Calculated properties

compound; case; method; remark; result
defect complex of an oxygen vacancy and an added nitrogen atom near the a-SiO₂/a-InGaZnO₄ heterointerface (model 2); 5.7 Å into the amorphous SiO2 from interface 1; r2SCAN meta-GGA; "one site in one model; one charge is only metastable; the same calculation in HSE06 missed its lab check"; "defect level (+1/0) above EV of a-InGaZnO₄ -1.21 eV; defect level (0/-1) above EV of a-InGaZnO₄ 1.67 eV"
O vacancy in the vicinity of the a-InGaZnO₄/a-Al₂O₃ interface; 1.2 Å into the amorphous Al2O3 from interface 1; TASK; "one site in one model; one charge is only metastable; includes a wider rearrangement of the stack; a lower structure may be missing; the same calculation in HSE06 missed its lab check"; defect level (+2/+1) above EV of a-InGaZnO₄ 3.06 eV
O_i point defect near the interface of a-HfO₂ on a-InGaZnO₄; 0.5 Å into the amorphous HfO2 from interface 1, bonded to 1 O + 1 Zn at charge +2, bonded to 1 Hf + 1 In + 1 Zn at charge -2; HSE06 hybrid DFT; "one site in one model; the glass itself may hold the carrier; includes a wider rearrangement of the stack; the defect moves or rebonds away from this site; not converged with the cell's size; its depth differs with its charge; this method missed its lab check"; "defect level (0/-2) above EV of a-InGaZnO₄ 1.96 eV; EC − Et (0/-2, a-InGaZnO₄) 0.66 eV; defect level (0/-2) above EV of a-HfO₂ 1.68 eV; EC − Et (0/-2, a-HfO₂) 3.87 eV"